Simulation summary

YK2O6I (space group Fm-3m, no. 225)
functional: r2SCAN
lowest optical phonon at the zone centre (negative if imaginary): 107.0 cm⁻¹
mean electronic relative permittivity: 3.416
long-wavelength refractive index (mean over directions): 1.848
birefringence (extraordinary less ordinary index): 0.000

Mo6Sn2O (space group Fm-3m)
functional: PET-OMat-S (machine-learned potential)
bulk modulus: 161 GPa

NaAuC2 (space group P4/mmm)
functional: HSE06
energy of formation: 0.22 eV per atom

InAl2AsBi2 (space group P3m1, no. 156)
functional: HSE06
bulk modulus: 48 GPa

KNa2ZnH5 (space group Immm), -0.5% biaxial strain in the (001) plane
functional: r2SCAN
longest distance from K to its first shell of neighbours: 2.875 Å
strain normal to the (001) plane: 0.231 %

GaTlSSe (space group C2/m, no. 12)
functional: GW (G₀W₀@r2SCAN)
calculated smallest direct gap: 1.541 eV

Zn3CdSe3Te (space group Cm, no. 8), ε = +3% along [001], all other strain components zero
functional: r2SCAN
lowest optical phonon at the zone centre (negative if imaginary): 34.71 cm⁻¹

GaBiO2S (space group P4mm, no. 99)
functional: r2SCAN
calculated band gap: 1.81 eV

PdPtHf2 (space group Cmmm, no. 65)
functional: PBEsol+DMFT
largest lasting moment of a d shell in the paramagnet: 0.024 μB
largest instantaneous moment of a d shell: 0.805 μB
mass enhancement of the quasiparticles: 1.006

Ni2Co (space group I4/mmm, no. 139), -1% (001) biaxial strain
functional: r2SCAN
volume: 10.5 Å³ per atom

Mo3TiCN3 (space group Pm-3m, no. 221)
functional: LAK
calculated band gap: 0.00 eV

YRbO2 (space group P63/mmc, no. 194), keeping the CsYO2 lattice
functional: HSE06+BSE
refractive index at 589 nm with excitons: 2.017

MgCaC3 (space group Pmn21, no. 31)
functional: TASK
calculated band gap: 2.15 eV

AgCoBa2C (space group P4/mmm, no. 123), at a pressure of 6 GPa
functional: PBEsol
density of states within about 0.2 eV of the Fermi level: 0.561 states/eV per atom

Ca2RbCsSb2 (space group P4mm, no. 99)
functional: TASK
mean electron mass: 0.81 electron masses

MoNb2Zr (space group P4/mmm, no. 123)
functional: PET-OMat-S (machine-learned potential)
energy of formation: 0.00 eV per atom